DFT results

Formula; Symmetry; Method; Energy of formation [eV per atom]
TaIn2O4; Imma, orthorhombic; r2SCAN; -1.9